Calculated properties

[RPBE//r2SCAN+rVV10] Ge(001) 2×1 surface without co-adsorbates, reaction H* + Cl* → HCl(g) (recombinative desorption) at the two atoms of one dimer (Ge-H and Sn-Cl), A = 2.56 nm² per surface cell (remark: r2SCAN+rVV10 missed its lab check on barriers; the reference surface relaxed to a lower form): barrier height = 1.41 eV, Eb,rev referenced to the adsorbed products = 0.16 eV, overall energy barrier including desorption (largest rise from any state to a later one) = 1.41 eV
[r2SCAN] α-aluminum(III) oxide (R-3c, rhombohedral), complex of the H interstitial and substitutional F on the O site, charge -2, C1 symmetry, local vibrational mode: the highest of 3, an asymmetric Al-H-Al stretch (remark: rough, as the stretch pulls hard on its neighbours): Δω_harm (H→D at the defect) = -722.7 cm-1, ratio of harmonic wavenumbers before and after replacing the H atom in the defect with deuterium = 1.401
[r2SCAN+rVV10] Mo(110), with half a layer of O in threefold hollows (2×1), surface O atom (bonded to 3 Mo, and to Al of the adsorbate; 0.2 Å above the adsorbate-free surface's top heavy atom; one of 2 alike) beside reacted AlMe2(OiPr) (split into C4H10AlO (on Mo and O) and CH3 (on Mo)), coverage 0.89 per nm² (remark: other products may be lower): length of the shortest oxygen–molybdenum bond = 2.06 Å, largest bond length d(O–Mo) = 2.37 Å, r(O_surf–Al_ads) = 1.81 Å
[r2SCAN+rVV10] polar orthorhombic (Pca21) ZrO2 with Ge on 6.25% of the cation sites, (111) film at -2% biaxial strain, one quasi-random Zr30Ge2O64 cell, uniform polarization reversal with oxygen crossing the cation planes, through Pbcm: mean anion–cation relative displacement = 0.760 Å, mean effective charge of an anion over its switching displacement = -2.03 e